Simulation summary

Formula & Case & Functional & Remark & Result \\
\hline
SiHMe3 adsorbed on bare Mo(110) & coverage 0.89 per nm², intact & vdW-DF2 & the same calculation in r2SCAN+rVV10 missed its lab check; at best metastable, as a reacted form is lower in r2SCAN+rVV10 & adsorption energy (negative if bound) -0.34 eV \\
AlMe3 adsorbed on β-Si3N4(0001) with 6.0 NH2 and 6.0 NH per nm² & molecular adsorption, coverage 0.67 nm⁻² & RPA+rSE@PBEsol//r2SCAN+rVV10 & not checked against measurements; counts from the monomer, though the vapour can be largely dimers & adsorption energy (negative if bound) -1.40 eV \\
H$_{2}$* on PhEt-covered Ru(0001) (1.9 PhEt nm⁻²) & 1.59 nm² cell, PhEt: ethylbenzene & RPBE//rev-vdW-DF2 & the same calculation in rev-vdW-DF2 missed its lab check on clean surfaces; an adsorbed state may be short-lived & adsorption energy (negative if bound) -0.07 eV \\
AlI adsorbed on the (110) facet of Al$_{3}$Ta with Al as the terminating layer & - & optB88-vdW//rev-vdW-DF2 & the same calculation in rev-vdW-DF2 missed its lab check; the surface itself rearranges; some starts fell apart, so it may be short-lived & adsorption energy (negative if bound) -1.63 eV; formation energy (against Al(s), HI(g) and H2(g)) -1.31 eV \\
InCl$_{3}$ adsorbed on the amorphous SiO$_{2}$ surface carrying 4.1 OH per square nanometre & molecular adsorption, coverage 0.69 nm⁻² & r2SCAN+rVV10 & this method missed its lab check; one small patch, and a learned potential made the glass; counts from the monomer, though the vapour can be largely dimers; the surface is metastable, as it has a lower form & adsorption energy (negative if bound) -1.42 eV \\
atomic O adsorbed on GaN(0001), with H on three in four of the top Ga atoms & coverage 0.95 per nm² & r2SCAN+rVV10 & not checked against measurements; the slab has an unscreened polarization field; at best metastable, as a reacted form is lower in r2SCAN+rVV10; a bond of the surface opens & adsorption energy (negative if bound) -2.11 eV; adsorption energy (against half a free O2 molecule) 0.73 eV \\
Hf(NMe2)4 adsorbed on hydroxylated bixbyite In2O3(111), with 3.4 bridging OH per nm² & molecular adsorption, coverage 0.56 nm⁻² & HSE06-D3//r2SCAN+rVV10 & not checked against measurements; at best metastable, as a reacted form is lower in r2SCAN+rVV10; a bond of the surface opens & adsorption energy (negative if bound) -2.31 eV \\
CHF$_{3}$/a-Al$_{2}$O$_{3}$ (7.2 F nm⁻²) & molecular adsorption, coverage 0.90 nm⁻² & RPBE-D3//r2SCAN+rVV10 & not checked against measurements; one small patch, and a learned potential made the glass; the surface is metastable, as it has a lower form & adsorption energy (negative if bound) -0.51 eV \\
TiI4/Ir(111), clean surface & not dissociated, surface concentration 0.98E14 cm-2 & rev-vdW-DF2 & the same calculation in r2SCAN+rVV10 missed its lab check; partly dissociated, with a bond stretched by over 18%; at best metastable, as a reacted form is lower in r2SCAN+rVV10 & adsorption energy (negative if bound) -3.96 eV \\
BF$_{3}$/bixbyite-Y$_{2}$O$_{3}$(111) (clean surface) & molecular adsorption, coverage 0.52 nm⁻² & RPBE-D3//r2SCAN+rVV10 & not checked against measurements & adsorption energy (negative if bound) -2.35 eV \\
WF6 adsorbed on bare monoclinic HfO2(-111) & coverage 0.76 per nm², intact & RPA+rSE@PBEsol//r2SCAN+rVV10 & not checked against measurements; at best metastable, as a reacted form is lower in r2SCAN+rVV10 & adsorption energy (negative if bound) -2.40 eV \\
Br_ad on the Si-terminated surface of (210)-oriented HfSi (cell edges b < c < a) & - & RPBE//rev-vdW-DF2 & the same calculation in rev-vdW-DF2 missed its lab check & adsorption energy (negative if bound) -3.09 eV; formation energy (against HBr(g) and H2(g)) -1.50 eV \\
SiH$_{2}$Cl$_{2}$ on the Si/Ti-terminated C54 TiSi$_{2}$(131) surface (a < b < c setting) & - & RPBE//rev-vdW-DF2 & the same calculation in rev-vdW-DF2 missed its lab check; some starts fell apart, so it may be short-lived & adsorption energy (negative if bound) -0.65 eV; formation energy (against HCl(g), SiH4(g) and H2(g)) -2.08 eV \\
SiH$_{3}$Cl adsorbed on the (110) facet of Mo$_{3}$Si with Si as the terminating layer & - & rev-vdW-DF2 & this method missed its lab check & adsorption energy (negative if bound) -1.57 eV; formation energy (against SiH4(g), HCl(g) and H2(g)) -2.33 eV \\
(CH3)2NNH2 adsorbed on NH-precovered Rh(111) with 7.9 NH per nm² & 1.01 nm² of surface per periodic cell & optB88-vdW//rev-vdW-DF2 & the same calculation in rev-vdW-DF2 missed its lab check on clean surfaces & adsorption energy (negative if bound) -0.75 eV \\
SiMe2(NMe2)2 adsorbed on TiN(111), with a full layer of O in the places of the next N, and H on one O in three & molecular adsorption, coverage 1.08 nm⁻² & rev-vdW-DF2 & not checked against measurements; an idealized termination; at best metastable, as a reacted form is lower in r2SCAN+rVV10 & adsorption energy (negative if bound) -1.09 eV \\
ClF$_{3}$ precursor or reactant on a fluorinated monoclinic ZrO$_{2}$(-111) surface with 18.0 fluorine atoms per nm² & molecular adsorption, coverage 0.75 nm⁻² & r2SCAN+rVV10 & not checked against measurements; partly dissociated, with a bond stretched by over 18%; the surface is metastable, as it has a lower form; a bond of the surface opens & adsorption energy (negative if bound) -0.94 eV \\
SiH4 adsorbed on bare Al(111) & coverage 0.91 per nm², intact & vdW-DF2 & the same calculation in r2SCAN+rVV10 missed its lab check & adsorption energy (negative if bound) -0.19 eV \\
SiHMe3 adsorbed on bare AlN(10-10) & molecular adsorption, coverage 1.08 nm⁻² & rev-vdW-DF2//r2SCAN+rVV10 & not checked against measurements; at best metastable, as a reacted form is lower in r2SCAN+rVV10 & adsorption energy (negative if bound) -0.93 eV \\
HBr at the mono-H-terminated Si(110) surface, one H per topmost Si & molecular adsorption, coverage 0.80 nm⁻² & HSE06-D3//r2SCAN+rVV10 & not checked against measurements & adsorption energy (negative if bound) -0.20 eV \\
Al(acac)Cl2 adsorbed on Al/Co-terminated CoAl(110) & acac: acetylacetonate & rev-vdW-DF2 & this method missed its lab check & adsorption energy (negative if bound) -2.12 eV; formation energy (against Al(s), CH4(g), H2O(g), HCl(g) and H2(g)) -1.02 eV \\
Pt(MeCp)Me3 adsorbed on Si0.5Ge0.5(100)-(2×1), with one Cl on each dimer atom & coverage 0.82 per nm², intact & rev-vdW-DF2//r2SCAN+rVV10 & not checked against measurements; one random arrangement of the alloy & adsorption energy (negative if bound) -0.46 eV \\
atomic N adsorbed on fluorinated wurtzite ZnO(10-10), with 11.9 F per nm² & coverage 0.75 per nm² & HSE06-D3//r2SCAN+rVV10 & not checked against measurements; the surface is metastable, as it has a lower form; a bond of the surface opens & adsorption energy (negative if bound) -1.63 eV; adsorption energy (against half a free N2 molecule) 3.27 eV \\
butanal adsorbed on bare α-MoO3(010) & molecular adsorption, coverage 0.77 nm⁻² & HSE06-D3//r2SCAN+rVV10 & - & adsorption energy (negative if bound) -0.40 eV \\